Task: estimate the PBEsol on HSE06 geometries result for a Ge-on-La substitution neighboring a F-on-O substitution in hexagonal La2O3 (#164) (charge +1, spin 1/2, on the O site with 6 La at a mean 2.73 Å, about Cs symmetry, nucleus: O with 1 Ge at 1.93 Å and 3 La at 2.50 to 2.58 Å, 1.93 Å from the atom with the most spin, mean of 2 alike) (remark: this charge is never the stable one).
Answer: ¹⁷O Fermi contact term -93.6 MHz, anisotropic ¹⁷O hyperfine coupling constant b (A∥ = a + 2b) -18.5 MHz, ¹⁷O NQCC -4.47 MHz and net spin within the atom's Voronoi cell 0.138 electrons

Task: estimate the HSE06 on r²SCAN geometries result for Zn2SnO4 (P4122) doped to 1.5×10²¹ cm⁻³ with Ti on the Zn sublattice (6.25% of sites) (periodic array of neutral dopants, site beside 6 O, at the undoped r2SCAN lattice, site symmetry 2, no spin-orbit coupling) (remark: this method missed its lab check; the Fermi level is uncertain).
Answer: EF − E_VBM 4.557 eV and absorption-edge blueshift 1.330 eV

Q: What does r2SCAN give for a S-on-O substitution neighboring a Mg-on-Ga substitution in monoclinic Ga2O3 (charge +3, on the O site with 3 Ga at 1.84 to 1.94 Å and the Ga site with 6 O at 1.94 to 2.07 Å)?
A: The Bader atomic charge at a single O site (distance to defect centre: 3.6 Å) is -1.27 e, the Bader atomic charge at a single Ga site (distance to defect centre: 4.1 Å) is 2.00 e and the Bader atomic charge at a single Ga site (distance to defect centre: 4.6 Å) is 1.98 e.

Q: What does r²SCAN ΔSCF on r²SCAN+rVV10 geometries give for an O atom (bonded to Mo, and to C of the surface) of intact adsorbed MoO2Cl2 on bare diamond(100), with symmetric dimers (2×1) (coverage 0.99 per nm²) (remark: its lab check passed, but had no case like this; partly dissociated, with a bond stretched by over 18%)?
A: The O 1s core-level binding energy (CLBE, from the surface's pre-adsorption vacuum level, aligned to one measured peak) is 536.99 eV.

Q: What does HSE06 on r²SCAN geometries give for Al on Zn's site at the threading mixed (a+c) dislocation in ZnO (#186) (Burgers vector 1/3⟨11-23⟩, line along [0001], glide plane (1-100), lowest core structure found, one defect per 10.4 Å of line) (remark: not checked against measurements)?
A: The stable q (core site, EF − EV = Eg/2) is 1 e and the most stable charge state in the bulk with the Fermi level at mid-gap is 1 e.

Q: What does HSE06 ΔSCF on r²SCAN+rVV10 geometries give for a surface N atom (bonded to 2 H and Al, and to Sn of the adsorbate; donating an H bond to N; level with the adsorbate-free surface's top heavy atom) beside the adsorbed product of the step N-H* + Sn(NMe2)4 → N-Sn(NMe2)3* + HNMe2 on AlN(10-10) with one NH2 on each surface Al atom and one H on each surface N atom (coverage 1.08 per nm²) (remark: its lab check passed, but had no case like this; the product may have lower forms)?
A: The N 1s core-level binding energy (CLBE, from the surface's pre-adsorption vacuum level, aligned to one measured peak) is 402.13 eV and the N 1s chemical shift referenced to the substrate's own N 1s line is 1.19 eV.

Q: What does r²SCAN-D4//ωB97X-D3(BJ) give for the reactant-side complex (gas-phase ligand exchange, Ta(CH3)3Cl2 + SiH3N(CH3)2 → Ta(N(CH3)2)(CH3)3Cl + SiH3Cl) (singlet) (remark: not checked against measurements)?
A: The relative enthalpy ΔH at 298 K (isolated reactants taken as zero) is -8.1 kJ/mol.

Task: estimate the r2SCAN result for Zn_W in a-WSi2 (mean over sites) (remark: not checked against measurements; a learned potential made the glass; some hops differ from the host atom's; only 2 sites gave a value; sites were chosen for an easy hop of the host's atom).
Answer: defect-pair binding energy with a neighbouring V_W (positive: attractive, negative: repulsive) 0.31 eV and vacancy-assisted diffusion activation energy measured from the W self-diffusion value (difference of migration barriers, less the binding to the vacancy) -1.50 eV

Task: estimate the r²SCAN on r²SCAN+rVV10 geometries result for an N atom (in C6H18HfN3; bonded to 2 C and Hf) of the adsorbed product of the step Hf(NMe2)4 → Hf(NMe2)3* + NMe2* on adsorbate-free Ta (110) facet (coverage 0.81 per nm²) (remark: the product may have lower forms).
Answer: Q_Bader of N (ground state) -1.30 e

Q: What does r2SCAN give for an In atom (bonded to 5 O; to 4 O without the defect; 3.84 Å from the defect) at interstitial H (charge -1; as a hydroxyl; nearest metals Zn at 2.5 Å, Zn at 2.5 Å, Zn at 2.7 Å, Ga at 2.8 Å and In at 3.1 Å) in non-crystalline In–Ga–Zn oxide with [In]:[Ga]:[Zn] = 1:1:2 (remark: not checked against measurements; a learned potential made the glass; it may ionize in a larger cell; metals trap two of the electrons, and in HSE06 such forms are almost never as stable as charge +1; includes a lasting rearrangement of the glass; without the cell's charged background, about 0.2 eV higher per unit of positive charge; with the core hole its sign may differ)?
A: The initial-state contribution to the In 1s binding energy shift from the average over In atoms in the defect-free film is 0.42 eV and the initial-state indium 1s core-electron binding energy minus that of the same atom without the defect is -0.03 eV.

Task: estimate the harmonic transition-state theory on rev-vdW-DF2 result for the elementary step AlH2(N(CH3)3)* → AlH2* + N(CH3)3* over the Al/Ru-terminated RuAl(110) slab (remark: this method missed its lab check on barriers).
Answer: log10 kf(200 °C) in s⁻¹ -4.0, log10 kf(300 °C) in s⁻¹ -1.1, log10 kf(400 °C) in s⁻¹ 1.0 and base-10 logarithm of the per-site reverse rate constant in s⁻¹ at 300 °C and unit coverages 3.1

Q: What does PW6B95-D3(BJ) on a saddle from the learned potential OrbMol-v2 give for the gas-phase proton-transfer reaction Pt(OH)Cl(CO)2 + H2O → Pt(OH)2(CO)2 + HCl (remark: not checked against measurements; DFT didn't confirm this saddle)?
A: The relative electronic energy of the singlet TS for step 1 of 2 (separated reactants taken as zero) is 62.1 kJ/mol and the relative electronic energy of the singlet TS for step 2 of 2 (separated reactants taken as zero) is 60.4 kJ/mol.

Task: estimate the G0W0@ωB97X-D3(BJ)//ωB97X-D3(BJ) result for gaseous CF2=CFCH=CH2 (name: 1,1,2-trifluoro-1,3-butadiene) (remark: not checked against measurements).
Answer: ionisation energy of occupied level 13, counted from the highest, degenerate levels grouped 20.5 eV, ionisation energy of occupied level 14, counted from the highest, degenerate levels grouped 21.9 eV, ionisation energy of occupied level 15, counted from the highest, degenerate levels grouped 24.8 eV, ionisation energy of occupied level 16, counted from the highest, degenerate levels grouped 26.4 eV, ionisation energy of occupied level 17, counted from the highest, degenerate levels grouped 38.5 eV and ionisation energy of occupied level 18, counted from the highest, degenerate levels grouped 40.3 eV

Task: estimate the r²SCAN+rVV10 result for the clean RuO2(110) surface with an adsorbed Al_4 cluster (lowest form found, unreacted with the surface) (remark: this method missed its lab check; a larger cell may hold a lower, longer shape; rests on an intact structure that is metastable against reacting with the surface; the slab's magnetism may be an artefact).
Answer: Eb/n relative to isolated adatoms (positive = attractive) -0.03 eV, detachment energy of one atom to an isolated adatom 0.02 eV, excess energy per atom relative to the bulk metal -1.18 eV, average binding energy per atom of the supported cluster, free-atom reference (positive = bound) 4.92 eV and dissociation energy into adsorbed 2-atom and 2-atom clusters -1.39 eV

Task: estimate the LC-ωPBE-D3(BJ)/SMD//B3LYP-D4 result for H3O⁺-assisted hydrolysis of Si(OH)3–OSi(OH)3 (a cluster mimicking SiO2) at the Si–O bond in water (6 further explicit waters, etchant at 1 mol/L, associative path) (remark: this method missed its lab check; a lower path may exist; probably too high, as the hydronium must stay beside the bond).
Answer: Gibbs energy of activation at 25 °C taken as the largest increase from the reactants or any preceding minimum 77.9 kJ/mol and log10 of the reaction rate per bond in 1/s from the Eyring equation at 25 °C with 1 M etchant -0.9

Q: What does r2SCAN give for a Ga atom (bonded to 4 O; 3.48 Å from the defect) at an O vacancy (charge 0; the missing O was bonded to 4 In; nearest metals In at 1.7 Å, In at 1.9 Å, In at 2.3 Å, In at 2.4 Å and Ga at 3.5 Å) in a-InGaO (In:Ga = 2:1) (remark: not checked against measurements; a learned potential made the glass; it may ionize in a larger cell; with the core hole its sign may differ)?
A: The initial-state contribution to the Ga 1s binding energy shift from the average over Ga atoms in the defect-free film is -0.03 eV and the initial-state gallium 1s core-electron binding energy minus that of the same atom without the defect is 0.15 eV.

Q: What does HSE06 give for Zr on Si's site next to a vacancy of O in alpha-quartz SiO2 (P3221) (net spin 0 μB at charge 0 and 1 μB at charge -1)?
A: The mass-weighted atomic displacement between the relaxed 0 and -1 charge states is 2.23 amu^½ Å and the peak atomic displacement for the 0/-1 charge-state pair is 0.19 angstrom.

Q: What does HSE06 give for an O vacancy with added 2 H near the interface of amorphous HfO2 on amorphous Al2O3 (0.1 Å into the amorphous Al2O3 from interface 1) (remark: one site in one model; a lower structure may be missing; the passivant doesn't stay bonded at the defect; binding against interstitial H probably comes from the glass's unlike sites, not an attraction; includes a wider rearrangement of the stack; not checked against measurements)?
A: The E_bind (>0 if bound) with respect to 2 separate H_i at 4.6 Å inside a-Al2O3, EF at the a-HfO2 mid-gap is 0.45 eV.

Task: estimate the HSE06 result for a Si-site vacancy neighboring a Sn-on-Ge substitution in zincblende SiGe (an ordered alloy, in its lowest form at each charge) (remark: not checked against measurements).
Answer: change in charged-state formation energy at EF = VBM, q = -1, hydrostatic ΔV/V = -1.5% -102 meV, change in charged-state formation energy at EF = VBM, q = -1, hydrostatic ΔV/V = +1.5% 84 meV, change in defect formation energy at -2% biaxial strain in the (001) plane, most favorable orientation, charge state -1, Fermi level at the VBM -453 meV, change in defect formation energy at +2% biaxial strain in the (001) plane, most favorable orientation, charge state -1, Fermi level at the VBM -167 meV, E_form(ε = -1%) − E_form(ε = 0), uniaxial σ ∥ [110], q = -1, EF = EV, lowest-energy orientation -194 meV and E_form(ε = +1%) − E_form(ε = 0), uniaxial σ ∥ [110], q = -1, EF = EV, lowest-energy orientation -99 meV

Q: What does PBEsol ΔSCF on r²SCAN geometries give for Cu on Ga's site next to Se on As's site in zinc-blende GaAs (F-43m) (charge -1, atom: As with 1 Cu at 2.35 Å and 3 Ga at 2.42 to 2.43 Å, 2.4 Å from the defect) (remark: such values missed their lab check; one k-point can split like atoms by about 0.3 eV)?
A: The As 3d core-level shift relative to the perfect crystal is -0.62 eV.

Q: What does r2SCAN give for heavily doped CdTe (F-43m) with 3.12% substitution of Te by As ([As] = 4.5×10²⁰ cm⁻³) (periodic array of neutral dopants, at the undoped r2SCAN+rVV10 lattice, no spin-orbit coupling) (remark: the same calculation in HSE06 missed its lab check)?
A: The absorption-edge blueshift is 0.178 eV, the optical effective mass of holes m*_opt is 0.624 m0 and the unscreened plasma frequency is 0.999 eV.

Task: estimate the r²SCAN ΔSCF result for an O atom (bonded to 3 Al at 1.74 to 1.90 Å; 3.6 Å into the amorphous Al2O3 from the electrode's outer plane) in a stack of amorphous Al2O3 film with TaN(001) top and bottom electrodes (remark: atoms' shifts narrowly missed their lab check; one small model of the interface; the stack has a lower, rebuilt form; the oxide's binding energies are probably too high).
Answer: O 1s BE (vs. EF, calibrated to one measured line) 532.32 eV

Q: What does r2SCAN give for an In atom (bonded to 5 O; 2.76 Å from the defect) at interstitial H (charge -1; as H on metal; nearest metals In at 1.9 Å, In at 2.8 Å, In at 2.8 Å, In at 3.1 Å and In at 3.5 Å) in a-In2O3 (remark: such values missed their lab check, which had only other elements; a learned potential made the glass; usually not the lowest form at this charge)?
A: The ¹¹⁵In nuclear quadrupole coupling constant (C_Q) is 264 MHz and the ηQ is 0.19.

Q: What does r²SCAN+rVV10 give for the reaction Ga(TMEDA)* + 3 F* → Ga vacancy + GaF3(TMEDA)(g) (TMEDA = tetramethylethylenediamine) at a top Ga atom (originally bonded to 6 F) on sixfold-coordinated site on GaF3(01-12) (2.01 nm² cell) (remark: not checked against measurements)?
A: The etch product desorption energy is 5.67 eV.